DFT results

r²SCAN ΔSCF on r²SCAN+rVV10 geometries run on bare RuAl(110), surface Ru atom (bonded to 6 Al and 4 Ru, and to C and Ru of the adsorbate; 0.1 Å above the adsorbate-free surface's top heavy atom) beside reacted RuCp2 (split into C10H9Ru (on Al and Ru) and H (on Ru)), coverage 1.00 per nm² (remark: its lab check passed, but had no case like this; other products may be lower) finished: Ru 3d5/2 chemical shift referenced to the substrate's own Ru 3d5/2 line = 0.14 eV, Ru 3d5/2 CLS in the initial-state approximation, relative to the substrate peak = 0.23 eV, ΔBE_final(Ru 3d5/2) vs. substrate peak = -0.09 eV